Calculated properties

orthorhombic TiMoPtAl3 (Amm2) was studied in PET-OMat-S (machine-learned potential), where its lowest optical phonon frequency at Γ (imaginary shown as negative) equals 119.9 cm^-1.
Within PBEsol, Sc3InN4 (I4/mmm) (at 3 GPa) is found to have a lowest optical phonon frequency at Γ (imaginary shown as negative) of 171.4 cm^-1, a lattice thermal conductivity (κ_xx + κ_yy + κ_zz)/3 at 300 K of 18.60 W m⁻¹ K⁻¹, a basal-plane (⊥ c) lattice thermal conductivity at T = 300 K of 19.60 W m⁻¹ K⁻¹, a c-axis component of the lattice thermal conductivity tensor at 300 K of 16.60 W m⁻¹ K⁻¹ and a mean κ_lat of the monoisotopic crystal at T = 300 K of 18.62 W m⁻¹ K⁻¹.